Simulation summary

InGaAl4N6 (P3m1)
functional: PBEsol+D3(BJ)
computed bandgap energy: 1.46 eV